1. H_i in a-In-W-O (In:W = 14:1), S2 (156-atom structural model): r²SCAN (remark: a learned potential made the glass; not checked against measurements; the RPA puts such levels lower in energy) energy below the CB edge at which the formation energies of the most stable +1 site and the most stable -1 site cross (hydride only for charge -1) -0.99 eV
2. H loss from SiH<sub>2</sub>I<sub>2</sub>* to give SiHI<sub>2</sub>* and H* on the Si-terminated (10-12) facet of TaSi<sub>2</sub> already carrying 6.5 I adatoms per nm², in-plane cell area 1.53 nm²: rev-vdW-DF2 (remark: this method missed its lab check on clean surfaces' barriers; the barrier may be far too high, as the path may not begin at the reactant's lowest pose; the surface itself rearranges; the search may have missed a lower arrangement of the layer; a lower path, on which other bonds change too, may exist; any barrier to entering the layer is left out) transition-state energy referenced to the vapor-phase reactant 1.77 eV
3. hexagonal cobalt metal (space group P6<sub>3</sub>/mmc), cleavage through a sheet of Hf on Co sites in the (0001) plane, 4.78 Hf atoms/nm² (1 per 4 primitive surface cells), charge-neutral supercell, cleaved between atomic layers 1.98 Å apart: RPBE on rescaled PBEsol geometries (remark: not checked against measurements) change in rigid work of separation per Hf atom relative to the pure crystal -0.19 eV, maximum traction under rigid separation (estimated at the PBEsol peak-traction opening) 26.9 GPa, relative shift of the maximum traction from the pure-crystal value, estimated at the opening of maximum traction in PBEsol -7.0 %
4. m-zirconium(IV) oxide, (Mg<sub>Zr</sub> + Ti<sub>Zr</sub>) complex, charge -1, spin 1/2, about C1 symmetry, nucleus: Zr with 7 O at 2.06 to 2.26 Å, 2.26 Å from the atom with the most spin: PBEsol on HSE06 geometries (remark: this charge is never the stable one; the isotropic part is numerically unsure by about 3 MHz; the isotropic part lacks core polarization) isotropic hyperfine parameter a for zirconium-91 8.91 MHz
5. the gas-phase ion-pair formation e⁻ + Y(OH)(OEt)2 → Y(OH)(OEt)⁺ + OEt⁻ + e⁻: r2SCAN-D4//ωB97X-D3(BJ) (remark: not checked against measurements) thermochemical reaction threshold ΔE(0 K) 8.45 eV
6. interphase-boundary diffusion of Si along coincidence-matched Rh(111)/β-Si<sub>3</sub>N<sub>4</sub>(0001), periodic interface cell with 25:3 surface cells, 30° between the lattices, Si<sub>3</sub>N<sub>4</sub> strain 2% × 2%: RPBE (remark: the same calculation in r2SCAN missed its lab check; an idealized interface) energy of substitutional Si above the most favourable Si configuration there 0.00 eV, E(Si_Rh + V_Rh pair) − E(most stable Si state there) 0.86 eV, energy penalty for Si as an interstitial or interstitialcy relative to its most stable state there 0.89 eV
7. (100)-oriented HfF<sub>4</sub> surface, reaction Hf* + DME(g) → Hf(DME)* (DME = 1,2-dimethoxyethane) at a top Hf atom (originally bonded to 6 F), surface area of 1.52 nm² per cell: RPBE//r2SCAN+rVV10 (remark: not checked against measurements) ΔE<sub>uptake</sub> of the ligand 0.48 eV
8. *CH<sub>3</sub>OH → *CH<sub>3</sub>O + *H on CH<sub>2</sub>CHCH<sub>2</sub>*-precovered Mo(321), 2.7 CH<sub>2</sub>CHCH<sub>2</sub>* nm⁻², in-plane cell area 1.11 nm²: harmonic transition-state theory on RPBE//rev-vdW-DF2 (remark: the reactant is unbound in this method, so this means little) log10(k<sub>f</sub>/s⁻¹) at 200 °C 13.0, log10(k<sub>f</sub>/s⁻¹) at 300 °C 13.1, log10(k<sub>f</sub>/s⁻¹) at 400 °C 13.1
9. c-diindium trioxide, (Al<sub>In</sub> + Ga<sub>In</sub>) complex, charge +1, spin 1/2, on the In site with 6 O at a mean 2.18 Å and the In site with 6 O at a mean 2.19 Å, about C1 symmetry, nucleus: Ga with 5 O at 1.91 to 2.06 Å, part of the defect, 2.71 Å from the atom with the most spin: r2SCAN on HSE06 geometries Voronoi spin population of the atom -0.007 electrons
10. aminated monoclinic HfO2(001), with 3.8 bridging NH2 and 3.8 bridging OH per nm², C atom (bonded to H, O and 2 C) of intact adsorbed iPrOH, coverage 0.95 per nm²: r2SCAN+rVV10 (remark: the surface is metastable, as it has a lower form) C-H bond distance 1.09 Å, C-O bond distance 1.44 Å, d(C–C) 1.52 Å, height above the topmost non-hydrogen atom of the adsorbate-free surface 2.1 Å
11. amorphous In-Ga-Zn-O (In:Ga:Zn = 3:1:1), O atom (bonded to 2 In and 1 Ga; to 3 In and 1 Ga without the defect; 3.06 Å from the defect) at an O vacancy (charge 0; the missing O was bonded to 1 In and 2 Ga; nearest metals In at 1.4 Å, Ga at 1.8 Å, Ga at 2.3 Å, In at 3.5 Å and In at 3.5 Å): r²SCAN (remark: such values missed their lab check; a learned potential made the glass; it may ionize in a larger cell) ¹⁷O quadrupolar coupling constant C_Q 3.99 MHz, asymmetry parameter η of the electric field gradient tensor 0.64
12. amorphous indium gallium oxide with an atomic In:Ga ratio of 1:5, Ga atom (bonded to 4 O; 3.52 Å from the defect) at an O vacancy holding two H (charge +2; as one H on metal and a hydroxyl; the missing O was bonded to 3 Ga; nearest metals Ga at 1.9 Å, Ga at 1.9 Å, Ga at 3.1 Å, Ga at 3.8 Å and Ga at 3.9 Å): r²SCAN (remark: such values missed their lab check; a learned potential made the glass; the sign means little, as η is near 1) ⁷¹Ga NMR quadrupolar coupling parameter C_Q -18.8 MHz, asymmetry parameter η of the electric field gradient tensor 1
13. amorphous InGaZnO<sub>4</sub> surface with OH at an areal density of 6.9 nm⁻², C atom (in C12H33HfN4; bonded to 3 H and N; one of 4 alike) of reacted Hf(NEtMe)4 (turned into C12H33HfN4 (with H from the slab, on Ga and O)), at a coverage of 0.43/nm²: r2SCAN+rVV10 (remark: one small patch, and a learned potential made the glass; the surface is metastable, as it has a lower form; other products may be lower) shortest C–H bond length 1.09 Å, distance from C to its farthest bonded H neighbor 1.10 Å, C-N bond distance 1.45 Å, height above the topmost non-hydrogen atom of the adsorbate-free surface 2.3 Å
14. α-cristobalite SiO<sub>2</sub>(101) surface with 4.9 single silanol groups per nm², band of the symmetric Al-O stretch of OH bonded to Al (mixed with the Al-O stretch of O bonded to Al and Si; bend of OH bonded to Al; one mode per cell) at the reacting site before the step Al-O-H* + Hf(NMe2)4 → Al-O-Hf(NMe2)3* + HNMe2 (earlier: AlMe3 monomer binds at O-H and loses Me as CH4, then H2O replaces the grafted group's Me with OH, releasing CH4 (twice)), in-plane cell area of 1.6 nm²: r2SCAN+rVV10 (remark: not checked against measurements; less sure, as it couples to atoms that were held) infrared intensity I<sub>⊥</sub> (per cell, field perpendicular to the surface plane) 31 km/mol
15. conversion of NiCl<sub>2</sub>(g) + 1/4 Si<sub>2</sub>H<sub>6</sub>(g) into Ni(s) + 1/2 SiCl<sub>4</sub>(g) + 3/4 H<sub>2</sub>(g): r2SCAN+rVV10//rev-vdW-DF2 (remark: this method missed its lab check, putting depositions too far uphill) reaction energy without zero-point or thermal corrections -2.77 eV, Δ<sub>r</sub>G at 200 °C, p<sub>i</sub> = 1 bar for every gas -2.48 eV, Δ<sub>r</sub>G at 300 °C, p<sub>i</sub> = 1 bar for every gas -2.42 eV, Δ<sub>r</sub>G at 400 °C, p<sub>i</sub> = 1 bar for every gas -2.36 eV
16. Si(100)-(2×1), with one H on each dimer atom, reaction Si-H* + VO(OiPr)3 → Si-VO(OiPr)2* + iPrOH (ligand exchange on a hydrogen-ended surface), 1.18 nm² cell: RPBE//r2SCAN+rVV10 (remark: not checked against measurements) adsorption energy before reaction, E(adsorbed) − E(separated) 0.41 eV, overall reaction energy, from separated reactants to separated products 1.05 eV, reaction energy ΔE, separated reactants → separated products, at the most favorable site found 0.90 eV, reaction energy to the adsorbed product state, referenced to the separated reactants, before desorption 2.04 eV, desorption energy of the gaseous product -1.00 eV